With ωB97M-V/SMD//B3LYP-D4, we obtain for the aqueous cleavage of the Ge-Ge bond of Ge(GeH3)(OH)2-GeH3 (a cluster model of germanium) by HF with acetic acid (extra explicit H2O: 3, etchant: 1 mol/L, preassociated, mechanism: associative) (remark: this method missed its lab check) a G_rel of the product complex (25 °C, reference: infinitely separated reactants) of -12.9 kJ/mol.
With r2SCAN+rVV10, we obtain for polar orthorhombic (Pca21) ZrO₂ with La on 12.5% of the cation sites and compensating vacancies on 3.12% of the O sites ((001)-oriented film, ε = 0% (biaxial), one Zr₂₈La₄O₆₂ special quasirandom structure, monodomain, x1 along the long cell axis, x3 along P referenced to fluorite) (remark: not checked against measurements; the polar phase is strongly distorted) an elastic constant C11 of 299 GPa, an elastic constant C22 of 373 GPa, an elastic constant C33 of 363 GPa, an elastic constant C23 of 136 GPa, an elastic constant C13 of 100 GPa and an elastic constant C12 of 122 GPa.
Calculations on a Cl atom (bonded to Ge of the surface) of reacted SOCl2 (split into ClOS (on Si) and Cl (on Ge)) on Si₀.₅Ge₀.₅(100)-(2×1):H with one H per dimer atom (areal coverage of 0.82 per square nanometer) with HSE06 ΔSCF on r2SCAN+rVV10 geometries (remark: its lab check passed, but had no case like this; one random arrangement of the alloy; other products may be lower) yield a Cl 2p3/2 BE (vs. E_vac of the adsorbate-free surface, one-point calibration to experiment) of 203.31 eV.
Calculations on the gas-phase dissociative ionization e⁻ + Ir(C5Me5)(C2H4)2 → Ir(C5Me5)(C2H4) + C2H4⁺ + 2 e⁻ with ωB97M-V//ωB97X-D3(BJ) (remark: not checked against measurements) yield an Eth (thermochemical, 0 K) of 12.32 eV.
Calculations on an O atom (of a hydroxyl; neighbours Ga at 1.96 Å (which has 5 O), Ga at 2.12 Å (4 O); H at 0.967 Å; 0.97 Å from the defect) at interstitial H (charge -1; as a hydroxyl; nearest metals Ga at 2.4 Å, Ga at 2.7 Å, Ga at 3.6 Å, Ga at 3.7 Å and Ga at 3.7 Å) in amorphous Ga₂O₃ with HSE06 ΔSCF on r2SCAN geometries (remark: a learned potential made the glass; metals trap two of the electrons, and in HSE06 such forms are almost never as stable as charge +1; without the cell's charged background, about 0.2 eV higher per unit of positive charge) yield an EB(O 1s) − ⟨EB(O 1s, defect-free film)⟩ of 0.07 eV.
Calculations on an N atom (bonded to 2 C and Si, and to Zr of the surface; one of 2 alike) of intact adsorbed SiMe2(NMe2)2 on hydroxylated monoclinic ZrO2(-111), with 4.5 bridging OH per nm² (coverage 0.75 per nm²) with r2SCAN+rVV10 (remark: a bond of the surface opens) yield a N-C bond distance of 1.48 Å, a N-Si bond distance of 1.80 Å, a N(adsorbate)-Zr(surface) bond distance of 2.65 Å and a perpendicular height above the outermost heavy atom of the adsorbate-free substrate of 1.1 Å.
With r2SCAN with HSE06 band edges, we obtain for Tiᵢ in B1 MgO (atoms exchanged with reservoirs of the pure elements) (remark: a lower state may be missing; an unsure finite-size correction; not checked against measurements) a defect formation energy at mid-gap of 6.98 eV and a preferred defect charge q with the electron chemical potential at mid-gap of 3 e.
Calculations on gaseous SiH3 (name: silyl radical) with ωB97M-V without VV10//ωB97X-D3(BJ) (remark: not checked against measurements) yield a mean static electronic polarisability of 5.18 Å3.